Simulation summary

[r2SCAN meta-GGA] cubic Sn4CuRu7Fe4 [P-43m]: highest magnetic moment on any atom = 3.34 μ_B, saturation magnetisation μ_0M_s = 0.86 T, magnitude of the spin polarisation P at the Fermi energy = 20 %, energy change from FM to the most stable non-FM ordering = 174 meV per magnetic atom